r²SCAN+rVV10 gives polar orthorhombic (Pca21) ZrO2 with Sn on 3.12% of the cation sites and uncompensated vacancies on 3.12% of the O sites (stress-free, one quasi-random Zr31SnO62 cell) an average Born effective charge of Sn of 2.09 e, an average Born effective charge of Zr of 5.41 e and an average Born effective charge of O of -2.74 e.
r²SCAN+rVV10 predicts that polar orthorhombic (Pca21) Hf0.5Zr0.5O2 with Sn on 6.25% of the cation sites ((001) film at +2% biaxial strain, one quasi-random Hf15Zr15Sn2O64 cell) has an average Born effective charge of Sn of 4.50 e, an average Born effective charge of Hf of 5.23 e, an average Born effective charge of Zr of 5.31 e and an average Born effective charge of O of -2.61 e.